Simulation summary

rhombohedral ZnAlAsS (#160), +3% isotropic strain within the (10-10) plane
functional: HSEsol
calculated band gap: 1.72 eV